CsZnAgS2 (space group Cmme) by DD-RSH-CAM => median energy of the optical transitions 7.720 eV
K2Au4AsPSe8 (space group P222) by PBE0 => median energy of the optical transitions 6.103 eV
Al₂SeSTe (space group No. 9) by MS-PBEl => median energy of the optical transitions 6.021 eV
Ag₄CuAuV₂Te₈ (space group No. 119) by HSE06 => median energy of the optical transitions 4.023 eV